Q: What does DFT (r2SCAN) give for a neutral N interstitial in Ga2Al2N3As (Cm) (32-atom cell)?
A: The D(E) averaged from about 0.4 eV below to about 0.4 eV above EF is 0.103 states/eV per atom.

Q: What does DFT (PBEsol) give for the (100) facet of PtNiGe2 (Pmn21) (7.2 Å thick film)?
A: The electron work function is 4.77 eV.

Task: estimate the PBE+D2 result for a 2D slab of carbon (R-3m) (layer number N = 1).
Answer: cleavage energy Ecl 0.33 J m⁻²

Q: What does PET-OMAD-S+D3(BJ) (machine-learned potential) give for WMoO4 (Cm)?
A: The average volume per atom is 11.2 A^3/atom.

Task: estimate the DFT (r2SCAN) result for the (110) facet of CoAl7 (P2/m) (12.1 Å thick film) (remark: doubtful).
Answer: D(E) averaged from about 0.2 eV below to about 0.2 eV above EF 0.447 states/eV per atom

Task: estimate the DFT (PBEsol) result for the (100) facet of Co3Pd (Imm2) (3.9 Å thick film).
Answer: mean nearest-neighbour distance 2.349 Å, slab thickness between the outermost nuclei 2.841 Å and minimum atomic pair distance r_min 2.222 Å

Task: estimate the MEAM (force field) result for CoCu (P-3m1).
Answer: average volume per atom 11.5 A^3/atom

Task: estimate the DFT (r2SCAN) result for a Na substitutional on Zr (NaZr) (site 1 of 2) in HfZr2TiSi4 (Pm) (1 out of 8).
Answer: energy of substitution 3.35 eV

Q: What does PET-OMat-S (machine-learned potential) give for Li3Mo2AlO6 (C2/m) (remark: without LO-TO splitting)?
A: The top zone-centre optical mode is 614 1/cm.

Task: estimate the DFT (PBEsol) result for Nb substituting for Zr in ZrWCO (R3m) (1 in 7).
Answer: energy of substitution 0.97 eV

Task: estimate the DFT-LDA result for the (110) facet of TaNbC2 (P4/mmm) (8.9 Å thick film).
Answer: mean nearest-neighbour distance 2.112 Å, slab thickness between the outermost nuclei 6.696 Å and minimum atomic pair distance r_min 2.024 Å

Q: What does DFT (PBE) give for a B substitutional on C (BC) (next to 3 Ti and 3 Zr) in ZrTi2C3 (P-3m1) (1 out of 12)?
A: The energy of substitution is 1.14 eV.

Task: estimate the MACE-MPA-0 (machine-learned potential) result for GaAl4N5 (R3m).
Answer: formation energy per atom -1.27 eV atom⁻¹

Q: What does WC give for the (001) facet of rock-salt baria (13.7 Å thick film)?
A: The VBM depth below vacuum is 2.47 eV.
In the lab, BaO (Fm-3m) shows an ionisation energy of 5 eV (photoemission threshold).

Task: estimate the SevenNet-l3i5 (machine-learned potential) result for Na4SiGeO6 (Cm).
Answer: average volume per atom 13.9 A^3/atom

Q: What does DFT (r2SCAN) give for MoW3Pt6Au6 (I4mm)?
A: The D(E) averaged from about 0.4 eV below to about 0.4 eV above EF is 1.378 states/eV per atom.